Computed values

Crystal	Symmetry	Functional	Enthalpy of mixing ΔH_mix from the P63/mmc end members GdCd₃ and LaCd₃ [meV/atom]
LaGdCd6	P-6m2	MACE-MPA-0 (machine-learned potential)	5.396